wurtzite ZnO(10-10) face after fluorination to 11.9 F atoms per nm², Cl atom (in AlCl2; bonded to Al; Cl-Al 2.16 Å) of reacted AlCl3 (split into AlCl2 (on F and O) and Cl (on Zn)), coverage 0.75 × 10¹⁴ cm⁻² / HSE06 ΔSCF on r2SCAN+rVV10 geometries (remark: its lab check passed, but had no case like this; the surface is metastable, as it has a lower form; other products may be lower) / Cl 2p3/2 core-level binding energy (CLBE, from the surface's pre-adsorption vacuum level, aligned to one measured peak): 205.65 eV
clean Pt(111) surface, Cl atom (in Cl3Ti; bonded to Ti, and to Pt of the surface; one of 2 alike) of the adsorbed product of the step TiCl4 → TiCl3* + Cl*, coverage 0.94 × 10¹⁴ cm⁻² / RPBE ΔSCF on r2SCAN+rVV10 geometries (remark: its lab check passed, but had no case like this; the program warned about the relaxation's electronic state; the product may have lower forms) / EB(Cl 2p3/2) (EF = 0, calibrated to one experimental line): 198.21 eV
bare MgO (100) substrate, Cl atom (in Cl3Ti; bonded to Ti; Cl-Ti 2.27 Å) of the adsorbed product of the step TiCl4 → TiCl3* + Cl*, coverage 0.71 × 10¹⁴ cm⁻² / PBEsol ΔSCF on r2SCAN+rVV10 geometries (remark: its lab check passed, but had no case like this; the product may have lower forms) / Cl 2p3/2 core-level binding energy (CLBE, from the surface's pre-adsorption vacuum level, aligned to one measured peak): 202.76 eV
Si(111), with one Cl on each top Si atom, surface Cl atom (bonded to Si; 3.3 Å above the adsorbate-free surface's top heavy atom) beside reacted ClF3 (split into Cl (on Si), 2 × F (on Si) and Cl2FSi (with Cl2Si from the slab, with no bond to the surface)), coverage 0.87 per nm² / PBEsol ΔSCF on r2SCAN+rVV10 geometries (remark: other products may be lower) / Cl 2p3/2 core-level binding energy (CLBE, from the surface's pre-adsorption vacuum level, aligned to one measured peak): 206.15 eV
(111) surface of iridium with 25% of its fcc hollows occupied by oxygen in a 2×2 superstructure, Cl atom (bonded to Ir of the surface) of reacted SOCl2 (split into ClOS (on Ir and O) and Cl (on Ir)), coverage 0.98 × 10¹⁴ cm⁻² / RPBE ΔSCF on r2SCAN+rVV10 geometries (remark: other products may be lower) / EB(Cl 2p3/2) (EF = 0, calibrated to one experimental line): 197.62 eV
bare CoSi2(111) slab whose topmost trilayer is Si–Co–Si, Cl atom (in Cl3Nb; bonded to Nb) of reacted NbCl5 (split into Cl3Nb (on Co and Si) and 2 × Cl (on Si)), coverage 0.91 × 10¹⁴ cm⁻² / RPBE ΔSCF on r2SCAN+rVV10 geometries (remark: its lab check passed, but had no case like this; other products may be lower) / EB(Cl 2p3/2) (EF = 0, calibrated to one experimental line): 197.72 eV
Al2O3(0001) (α phase, hydroxylated, terminal OH: 5.1 nm⁻², bridging OH: 5.1 nm⁻²), Cl atom (no bond to the surface; accepting 3 H bonds from O) of reacted HCl (split into Cl (with no bond to the surface) and H (on O)), coverage 0.73 × 10¹⁴ cm⁻² / r2SCAN ΔSCF on r2SCAN+rVV10 geometries (remark: its lab check passed, but had no case like this; other products may be lower) / Cl 2p3/2 core-level binding energy (CLBE, from the surface's pre-adsorption vacuum level, aligned to one measured peak): 204.38 eV
uncovered, distorted (100) face of TaN in its cubic phase, Cl atom (bonded to 2 Ta of the surface) of reacted SiCl2 (split into ClSi (on N and Ta) and Cl (on Ta)), coverage 0.65 × 10¹⁴ cm⁻² / r2SCAN ΔSCF on r2SCAN+rVV10 geometries (remark: its lab check passed, but had no case like this; the thin slab distorts; the surface is metastable, as it has a lower form; includes a rearrangement of the slab; the slab is probably too thin, so it may be 0.4 eV off; other products may be lower) / EB(Cl 2p3/2) (EF = 0, calibrated to one experimental line): 199.12 eV
bare NiSi (010) substrate (Pnma axes, b < a, c), Cl atom (bonded to Si) of intact adsorbed SiCl2, coverage 0.89 × 10¹⁴ cm⁻² / PBEsol ΔSCF on r2SCAN+rVV10 geometries (remark: its lab check passed, but had no case like this; the thin slab distorts; the surface is metastable, as it has a lower form; at best metastable, as a reacted form is lower) / EB(Cl 2p3/2) (EF = 0, calibrated to one experimental line): 199.13 eV
amorphous InGaZnO4 with 6.9 OH groups/nm², Cl atom (in Cl2Zr; bonded to Zr) of the adsorbed product of the step O-H* + O-ZrCl3* → (O)2ZrCl2* + HCl (earlier: ZrCl4 binds at O-H and loses Cl as HCl), coverage 0.86 × 10¹⁴ cm⁻² / HSE06 ΔSCF on r2SCAN+rVV10 geometries (remark: its lab check passed, but had no case like this; one small patch, and a learned potential made the glass; the surface is metastable, as it has a lower form; the product may have lower forms) / Cl 2p3/2 core-level binding energy (CLBE, from the surface's pre-adsorption vacuum level, aligned to one measured peak): 202.69 eV
bare TiN(100), Cl atom (in ClGa; bonded to Ga, and to Ti of the surface) of reacted GaCl3 (split into ClGa (on Ti) and 2 × Cl (on Ti)), coverage 0.86 per nm² / RPBE ΔSCF on r2SCAN+rVV10 geometries (remark: its lab check passed, but had no case like this; other products may be lower) / EB(Cl 2p3/2) (EF = 0, calibrated to one experimental line): 198.59 eV
bare Al(111), Cl atom (bonded to Ta, and to Al of the surface; Cl-Ta 2.46 Å, Cl-surface Al 2.59 Å) of intact adsorbed TaCl5, coverage 0.91 per nm² / RPBE ΔSCF on r2SCAN+rVV10 geometries (remark: its lab check passed, but had no case like this) / EB(Cl 2p3/2) (EF = 0, calibrated to one experimental line): 198.43 eV
clean β-Ga2O3(010) surface, Cl atom (bonded to 2 Ga of the surface) of reacted TaCl5 (split into Cl4Ta (on Ga and O) and Cl (on Ga)), coverage 0.73 × 10¹⁴ cm⁻² / PBEsol ΔSCF on r2SCAN+rVV10 geometries (remark: its lab check passed, but had no case like this; the surface is metastable, as it has a lower form; other products may be lower) / Cl 2p3/2 core-level binding energy (CLBE, from the surface's pre-adsorption vacuum level, aligned to one measured peak): 205.49 eV
pristine (-111) facet of m-ZrO2, Cl atom (in ClOS; bonded to S, and to Zr of the surface) of reacted SOCl2 (split into ClOS (on O and Zr) and Cl (on Zr)), coverage 0.75 × 10¹⁴ cm⁻² / PBEsol ΔSCF on r2SCAN+rVV10 geometries (remark: its lab check passed, but had no case like this; other products may be lower) / Cl 2p3/2 core-level binding energy (CLBE, from the surface's pre-adsorption vacuum level, aligned to one measured peak): 203.95 eV
bare Co(0001), Cl atom (bonded to 3 Co of the surface) of adsorbed atomic Cl, coverage 1.19 per nm² / r2SCAN ΔSCF on r2SCAN+rVV10 geometries / EB(Cl 2p3/2) (EF = 0, calibrated to one experimental line): 198.67 eV
Ru(0001) slab with an ordered (2×2) overlayer of O adatoms in threefold hcp positions (¼ monolayer), Cl atom (bonded to W, and to Ru of the surface) of intact adsorbed WOCl4, coverage 0.99 × 10¹⁴ cm⁻² / PBEsol ΔSCF on r2SCAN+rVV10 geometries (remark: its lab check passed, but had no case like this; at best metastable, as a reacted form is lower) / EB(Cl 2p3/2) (EF = 0, calibrated to one experimental line): 198.21 eV